Computed values

PBEsol on HSE06 geometries gives Hf on Si's site next to interstitial H in alpha-quartz SiO2 (P3221) (charge 0, spin 1/2, about C1 symmetry, nucleus: O with 2 Si at 1.61 Å, 2.46 Å from the atom with the most spin) (remark: this charge is never the stable one) an isotropic ¹⁷O hyperfine coupling a of -16.6 MHz, an axial ¹⁷O hyperfine coupling b (A∥ = a + 2b) of -3.07 MHz, a quadrupole coupling eQVzz/h of ¹⁷O of -5.09 MHz and a net spin on the atom (in its Voronoi cell) of 0.018 electrons.
r²SCAN on HSE06 geometries gives Mg on Hf's site next to a vacancy of O in monoclinic HfO2 (P21/c) (charge +1, spin 1/2, on the O site with 3 Hf at a mean 2.08 Å, about C1 symmetry, nucleus: O with 1 Mg at 2.18 Å and 2 Hf at 2.18 to 2.28 Å, with the most spin) (remark: this charge is never the stable one; in a test radical the isotropic part was over 25% off the all-electron value) an isotropic ¹⁷O hyperfine coupling a of -88.8 MHz and an axial ¹⁷O hyperfine coupling b (A∥ = a + 2b) of -113 MHz.